compound, symmetry, case, method, remark, result
hafnium diboride, #191, "N bound to the Hf vacancy, N next to 2 B, including the vacancy's formation, N taken from NH3 with release of H2, removed Hf referred to the pure element", RPBE on rescaled r²SCAN geometries, not checked against measurements, energy of solution ΔE_sol (ZPE not included) 8.08 eV; heat of solution with the ZPE correction calculated in r2SCAN 7.67 eV
"SnCl₄ + (CH₃)₃CNH₂ → Sn((CH₃)₃CNH)Cl₃ + HCl (protonolysis, gas phase)", -, -, CCSD(T)//ωB97X-D3(BJ), -, enthalpy of reaction at 298 K 46.8 kJ mol⁻¹